Computed values

formula	space group	theory	result	experiment
Ca2 O16 Zr7	R-3, No. 148	r2SCAN	calculated density 5.22 g/cm3; energy relative to the most stable decomposition products -4 meV atom⁻¹; cohesive energy per atom 7.26 eV atom⁻¹	-
Ti8C3N4	C2/m	r2SCAN	calculated density 5.08 g/cm3; energy relative to the most stable decomposition products 27 meV atom⁻¹; cohesive energy per atom 6.79 eV atom⁻¹; density of states at the Fermi energy 0.26 per eV per atom	-
Fe1 Ga1	P4/mmm, No. 123	r2SCAN	calculated density 8.10 g/cm3; energy relative to the most stable decomposition products 17 meV atom⁻¹; cohesive energy per atom 3.85 eV atom⁻¹; density of states at the Fermi energy 0.21 per eV per atom	-
Ga2 Nd2 Se1	R-3m, No. 166	HSE06	calculated density 6.96 g/cm3; energy relative to the most stable decomposition products -61 meV atom⁻¹	-
Ga4 O8 Ti1	C2/m, No. 12	r2SCAN	calculated density 5.18 g/cm3; energy relative to the most stable decomposition products 5 meV atom⁻¹; cohesive energy per atom 5.31 eV atom⁻¹	-
Al4 Ca1 Ta2	I4/mmm, No. 139	r2SCAN	calculated density 6.48 g/cm3; energy relative to the most stable decomposition products 69 meV atom⁻¹; cohesive energy per atom 4.89 eV atom⁻¹; density of states at the Fermi energy 0.54 per eV per atom	-
CuNi3O6	R3	r2SCAN	calculated density 6.18 g/cm3; energy relative to the most stable decomposition products 15 meV atom⁻¹; cohesive energy per atom 4.45 eV atom⁻¹; density of states at the Fermi energy 0.22 per eV per atom	-
Al2CS	P-3m1	r2SCAN	calculated density 2.56 g/cm3; energy relative to the most stable decomposition products -31 meV atom⁻¹; cohesive energy per atom 5.16 eV atom⁻¹	-
Zr2Si (dizirconium silicide)	I4/mcm, No. 140	r2SCAN	calculated density 6.01 g/cm3; energy relative to the most stable decomposition products -46 meV atom⁻¹; cohesive energy per atom 6.18 eV atom⁻¹; density of states at the Fermi energy 0.44 per eV per atom	density = 6.04 g/cm³ (Al2Cu type)
Ga3SiCN3	Pm	r2SCAN+rVV10	calculated density 5.51 g/cm3; energy relative to the most stable decomposition products 42 meV atom⁻¹; cohesive energy per atom 5.15 eV atom⁻¹	-
As3 Ba1 Cu4	P4/mmm, No. 123	r2SCAN	calculated density 6.79 g/cm3; energy relative to the most stable decomposition products 28 meV atom⁻¹; cohesive energy per atom 3.66 eV atom⁻¹; density of states at the Fermi energy 0.41 per eV per atom	-
Mg4 S1 Se3	R3m, No. 160	r2SCAN+rVV10	calculated density 3.03 g/cm3; energy relative to the most stable decomposition products 39 meV atom⁻¹; cohesive energy per atom 3.80 eV atom⁻¹	-
infinite-layer SrFeO2	P4/mmm, No. 123	r2SCAN+U	calculated density 5.25 g/cm3; energy relative to the most stable decomposition products 26 meV atom⁻¹	-
SrCo2As2	I4/mmm	r2SCAN	calculated density 6.47 g/cm3; energy relative to the most stable decomposition products -9 meV atom⁻¹; cohesive energy per atom 4.01 eV atom⁻¹; density of states at the Fermi energy 0.51 per eV per atom	-
Cu4 Mo5 O17	P-1, No. 2	r2SCAN+U	calculated density 5.26 g/cm3; energy relative to the most stable decomposition products 16 meV atom⁻¹	-
MgCdTeS	P3m1	r2SCAN+rVV10	calculated density 4.33 g/cm3; energy relative to the most stable decomposition products 149 meV atom⁻¹; cohesive energy per atom 3.14 eV atom⁻¹	-
Au2 Sc2 Sn1	P4/mbm, No. 127	r2SCAN	calculated density 9.83 g/cm3; cohesive energy per atom 4.44 eV atom⁻¹; density of states at the Fermi energy 0.34 per eV per atom	-
YOsB2	Pnma	r2SCAN	calculated density 10.03 g/cm3; energy relative to the most stable decomposition products -5 meV atom⁻¹; cohesive energy per atom 6.78 eV atom⁻¹; density of states at the Fermi energy 0.36 per eV per atom	-
As4 Cd1 Ge2 Mg1	I-4, No. 82	r2SCAN	calculated density 4.84 g/cm3; energy relative to the most stable decomposition products 3 meV atom⁻¹; cohesive energy per atom 3.01 eV atom⁻¹	-
MgZnSi2P4	I-4	r2SCAN	calculated density 2.82 g/cm3; energy relative to the most stable decomposition products 16 meV atom⁻¹; cohesive energy per atom 3.71 eV atom⁻¹	-
Al1 Mn1 Th1	Imma, No. 74	r2SCAN	calculated density 8.33 g/cm3; energy relative to the most stable decomposition products -18 meV atom⁻¹; cohesive energy per atom 4.55 eV atom⁻¹; density of states at the Fermi energy 0.87 per eV per atom	-
Hf3 Rh1	I-42m, No. 121	PBEsol	calculated density 13.63 g/cm3; energy relative to the most stable decomposition products 32 meV atom⁻¹; density of states at the Fermi energy 1.16 per eV per atom	-
F6 Mg1 Ni2	P4_2/mnm, No. 136	r2SCAN+U	calculated density 4.27 g/cm3; energy relative to the most stable decomposition products 2 meV atom⁻¹	-
S1 Si2	Cmcm, No. 63	optB86b-vdW	calculated density 2.29 g/cm3; energy relative to the most stable decomposition products 90 meV atom⁻¹; density of states at the Fermi energy 0.01 per eV per atom	-
O6 V1 Y3	R-3, No. 148	r2SCAN+U	calculated density 5.05 g/cm3; energy relative to the most stable decomposition products 22 meV atom⁻¹	-
Nb4 Ni3	P6/mmm, No. 191	r2SCAN	calculated density 8.90 g/cm3; energy relative to the most stable decomposition products 23 meV atom⁻¹; cohesive energy per atom 5.85 eV atom⁻¹; density of states at the Fermi energy 0.82 per eV per atom	-
Bi2Ge2S5	P-3m1	optB86b-vdW	calculated density 5.72 g/cm3; energy relative to the most stable decomposition products 41 meV atom⁻¹	-
Hf1 N1 Zr1	P3m1, No. 156	r2SCAN	calculated density 9.85 g/cm3; energy relative to the most stable decomposition products 21 meV atom⁻¹; cohesive energy per atom 6.99 eV atom⁻¹; density of states at the Fermi energy 0.86 per eV per atom	-
B3 magnesium monoxide	-	r2SCAN	calculated density 2.83 g/cm3; energy relative to the most stable decomposition products 153 meV atom⁻¹; cohesive energy per atom 5.11 eV atom⁻¹	MgO (Fm-3m): cohesive energy = 239 kcal/mol (six-coordinate structure); MgO (periclase, Fm-3m): density = 3.58 g/cm³ (298 K)
Ba3WO6 (tribarium tungstate)	Fm-3m, No. 225	r2SCAN	calculated density 6.62 g/cm3; energy relative to the most stable decomposition products 106 meV atom⁻¹; cohesive energy per atom 5.93 eV atom⁻¹	-
Y3Pd4	R-3	r2SCAN	calculated density 7.98 g/cm3; energy relative to the most stable decomposition products -8 meV atom⁻¹; cohesive energy per atom 5.04 eV atom⁻¹; density of states at the Fermi energy 0.39 per eV per atom	-
O7 Sn2 Sr3	Cmc2_1, No. 36	r2SCAN	calculated density 5.96 g/cm3; energy relative to the most stable decomposition products 0 meV atom⁻¹; cohesive energy per atom 5.20 eV atom⁻¹	-